First-principles data

Calculations on the H_i–Sn_Si center in diamond cubic elemental silicon in Fd-3m (charge 0, spin 1/2, about C3v symmetry, nucleus: Si with 1 H at 1.56 Å, 3 Si at 2.34 to 2.35 Å and 1 Sn at 2.83 Å, 2.83 Å from the atom with the most spin) with DD-PBE0 on HSE06 geometries (remark: this charge is never the stable one; sensitive to the k-mesh; the isotropic part lacks core polarization) yield an isotropic hyperfine constant a(²⁹Si) of -6.97 MHz and a ²⁹Si anisotropic HFCC A_aniso (A∥ = A_iso + 2A_aniso) of 0.25 MHz.
With HSE06, we obtain for the C_N–C_N center in beta-trisilicon tetranitride in P6_3/m (charge -1, spin 1/2, on the N site with 3 Si at a mean 1.73 Å and the N site with 3 Si at a mean 1.73 Å, about C3h symmetry, nucleus: Si with 3 N at 1.74 to 1.76 Å and 1 C at 1.78 Å, 1.78 Å from the atom with the most spin, mean of 6 alike) (remark: this charge is never the stable one; the isotropic part lacks core polarization) an isotropic hyperfine constant a(²⁹Si) of 21.8 MHz and a ²⁹Si anisotropic HFCC A_aniso (A∥ = A_iso + 2A_aniso) of -1.61 MHz.
Calculations on Fe on Si's site in 4H-SiC in P63mc (4H polytype, charge +2, spin 1, on the hexagonal site of Si, about C3v symmetry, nucleus: Si with 4 C at 1.88 to 1.89 Å, 5.33 Å from the atom with the most spin, mean of 9 alike) with r2SCAN on HSE06 geometries (remark: may be spin-contaminated; the isotropic part lacks core polarization) yield an isotropic hyperfine constant a(²⁹Si) of -1.37 MHz and a ²⁹Si anisotropic HFCC A_aniso (A∥ = A_iso + 2A_aniso) of -0.12 MHz.
With HSE06, we obtain for the Va_N–C_N center in sinoite (disilicon dinitride oxide) (charge +3, spin 1/2, about C1 symmetry, nucleus: Si with 1 O at 1.61 Å and 3 N at 1.71 to 1.74 Å, 4.43 Å from the atom with the most spin) (remark: the isotropic part lacks core polarization) an isotropic hyperfine constant a(²⁹Si) of -4.93 MHz and a ²⁹Si anisotropic HFCC A_aniso (A∥ = A_iso + 2A_aniso) of -0.64 MHz.
With PBEsol on HSE06 geometries, we obtain for the Cu_i–C_Si center in α-quartz silicon dioxide (charge 0, spin 1/2, about C2 symmetry, nucleus: Si with 4 O at 1.58 to 1.63 Å, 3.09 Å from the atom with the most spin, mean of 2 alike) (remark: the isotropic part lacks core polarization) an isotropic hyperfine constant a(²⁹Si) of 1.46 MHz and a ²⁹Si anisotropic HFCC A_aniso (A∥ = A_iso + 2A_aniso) of -0.94 MHz.
Calculations on a Va_Ge center in zinc-blende SiGe (an ordered alloy, charge -1, spin 1/2, about Cs symmetry, nucleus: Si with 4 Ge at 2.40 to 2.43 Å, 7.52 Å from the atom with the most spin) with r2SCAN on HSE06 geometries (remark: a lower, rearranged state exists; the state is in doubt; the ground state is unsure; the isotropic part lacks core polarization) yield an isotropic hyperfine constant a(²⁹Si) of -27.0 MHz and a ²⁹Si anisotropic HFCC A_aniso (A∥ = A_iso + 2A_aniso) of -4.42 MHz.